formula	space group	case	theory	result
Fe1 Ni5	C2/m, No. 12	u: 6.1, double counting: fixed, bands: pbesol, kelvin: 600	PBEsol+DMFT at 600 K with U = 6.1 eV and a fixed double counting, paramagnetic	gap in the paramagnetic DMFT spectral function 0.0 eV; largest persistent on-site moment along one axis in the paramagnetic DMFT solution 2.48 Bohr magnetons; largest instantaneous local magnetic moment along one axis from DMFT 2.74 Bohr magnetons
mu-Ta₇Fe₆	-	-	r2SCAN+DMFT at 600 K with a fixed double counting, paramagnetic	gap in the paramagnetic DMFT spectral function 0.0 eV; largest instantaneous local magnetic moment along one axis from DMFT 1.90 Bohr magnetons; largest persistent on-site moment along one axis in the paramagnetic DMFT solution 0.71 Bohr magnetons
Ga3 Mg1 Ti5	P6₃/mcm, No. 193	-	PBEsol+DMFT at 600 K with a fixed double counting, paramagnetic	gap in the paramagnetic DMFT spectral function 0.0 eV; mass enhancement m*/m from DFT+DMFT 1.28; linear specific-heat coefficient γ (DMFT, per f.u.) 27.7 mJ/(mol K²); instantaneous local moment from dynamical mean-field theory 1.685 Bohr magnetons; long-time local moment from DMFT 0.30 Bohr magnetons
Ga5 Mn2 Sc1	P4/mmm, No. 123	double counting: fixed, bands: pbesol, kelvin: 600	PBEsol+DMFT at 600 K with a fixed double counting, paramagnetic	gap in the paramagnetic DMFT spectral function 0.0 eV; largest persistent on-site moment along one axis in the paramagnetic DMFT solution 3.02 Bohr magnetons; largest instantaneous local magnetic moment along one axis from DMFT 3.29 Bohr magnetons
Ti3 Tl1	I4/mmm, No. 139	-	PBEsol+DMFT at 600 K with a fixed double counting, paramagnetic	gap in the paramagnetic DMFT spectral function 0.0 eV; mass enhancement m*/m from DFT+DMFT 1.30; linear specific-heat coefficient γ (DMFT, per f.u.) 9.3 mJ/(mol K²); largest instantaneous local magnetic moment along one axis from DMFT 1.69 Bohr magnetons; largest persistent on-site moment along one axis in the paramagnetic DMFT solution 0.26 Bohr magnetons
Fe5 Ga2 Si1	I4/mmm, No. 139	-	r2SCAN+DMFT at 600 K with a fixed double counting, paramagnetic	gap in the paramagnetic DMFT spectral function 0.0 eV; largest instantaneous local magnetic moment along one axis from DMFT 2.13 Bohr magnetons; largest persistent on-site moment along one axis in the paramagnetic DMFT solution 1.39 Bohr magnetons
MgMnCo4	F-43m	double counting: fixed, bands: r2scan, kelvin: 600	r2SCAN+DMFT at 600 K with a fixed double counting, paramagnetic	gap in the paramagnetic DMFT spectral function 0.0 eV; long-time local moment from DMFT 3.64 Bohr magnetons; instantaneous local moment from dynamical mean-field theory 3.781 Bohr magnetons